Simulation summary

| Formula | Space group | Functional | Remark | Mixing enthalpy with respect to I4/mmm Nb4W5 and I4/mmm Ta4W5 [meV per atom] |
|---|---|---|---|---|
| TaNb3W5 | Imm2 | r²SCAN-L | doubtful: it includes the strain energy of another functional's geometry | -0.066 |